Computed values

formula, space group, functional, remark, mean density of states in a window of roughly ±0.4 eV centred on EF [states/eV per atom]
AlB2-type magnesium diboride, -, DFT-LDA, -, 0.217
MgCu2SnTe4, "P-42m, tetragonal", HISS, "doubtful: the average over energy may be far from the value at the Fermi level itself, and can even change the other way", 0.061